Q: What does optPBE-vdW give for the (110) surface of Au2Ag12In5 [C2/m] (13.3 Å film)?
A: The work function φ is 4.4 eV.

Task: estimate the GGA-PBEsol result for wurtzite-derived Zn2PN3.
Answer: atomic volume 10 Å³/atom